{"formula": "CuGeNO(010) slab", "sg": "Pmc21", "case": "6.7 Å film", "xc": "r2SCAN meta-GGA", "ionization potential [eV]": 5.54}
{"formula": "ordered Mg0.5Cd2.5Ga", "sg": "Amm2", "xc": "DFT (PBEsol)", "volume per atom [Å³/atom]": 20.3}
{"formula": "WGe2", "sg": "I4/mmm", "case": "(101) surface, 15.3 Å film", "xc": "r²SCAN+SOC", "surface energy [J/m^2]": 1.47}
{"formula": "Ta3CrSe8", "sg": "P-6m2", "xc": "optB88-vdW", "remark": "not the ground state", "density of states N(E) averaged over approximately EF ± 0.4 eV [states/eV per atom]": 0.664, "spin polarisation of the electronic states near the Fermi level [%]": 14.49, "maximum local spin moment [μB]": 2.398}
{"formula": "TiAl3-type Pd3In", "xc": "optPBE-vdW", "density of states N(E) averaged over approximately EF ± 0.4 eV [states/eV per atom]": 0.550}
{"formula": "Au4Cu", "sg": "I4/m", "case": "(100) surface, 9.6 Å film", "xc": "r2SCAN meta-GGA", "density of states N(E) averaged over approximately EF ± 0.2 eV [states/eV per atom]": 0.282}
{"formula": "In2Si2O7", "sg": "Fd-3m", "case": "Bi substituting for In, 1 in 8", "xc": "HSE06 hybrid DFT", "calculated largest gap near EF [eV]": 3.413, "calculated energy gap between occupied and unoccupied states [eV]": 3.413}
{"formula": "MgCd3Hg2S6", "sg": "Cm", "case": "Ga substituting for Hg (site 1 of 2), 1 in 6", "xc": "r2SCAN meta-GGA", "cell parameter a [Å]": 13.65, "cell length b [Å]": 4.159, "lattice parameter c [Å]": 11.66, "avg. dopant–NN distance (4 neighbors) [Å]": 2.318, "lattice volume change on a per-atom basis [%]": -0.474}